DFT results

[GGA-PBEsol] Nb5Mo4Fe (P4/mmm), (101) surface, 9.3 Å film: surface energy per unit area = 3.22 J m⁻²
[r²SCAN] Ta3TiVC5 (R3m): lattice constant a = 3.108 Å, c-axis lattice parameter = 37.72 Å
[r²SCAN+SOC] ordered Zr0.8Ti0.2N (I4/m): density of states N(E) averaged over approximately E_F ± 0.2 eV = 0.390 states/eV per atom
[HSE] Ag9Cu (Pmmm), (110) surface plane, 4.6 Å film: density of states N(E) averaged over approximately E_F ± 0.2 eV = 0.223 states/eV per atom